First-principles data

| compound | space group | case | method | net spin moment [μ_B/atom] | measured |
|---|---|---|---|---|---|
| SrRuOsO6(11-20) | P312 | 5.3 Å thin film | DFT-HSE06 | 0.00 | - |
| MnFeCoNi | I-4m2 | - | HSEsol | 2.26 | MnFeCoNi (fcc, Fm-3m): saturation moment per atom 0.19 μB (as-cast, not at 0 K) |
| CrPdPt3 | Cm | - | DFT-PBEsol | 0.28 | - |
| Cs2RbCrF6 | Fm-3m | - | DD-RSH-CAM | 0.30 | - |
| 2H-VSe2 | P63/mmc | sheet, 2 layers | DFT (LDA) | 0.31 | - |
| NiAgCu2(11-20) | R-3m | 3.9 Å thin film | DFT-PBEsol | 0.12 | - |
| Fe3N2 | Pnma | (100) surface, 5.7 Å film | DFT-r2SCAN | 1.60 | - |
| TlNiGaF6 | P312 | - | HISS | 0.22 | - |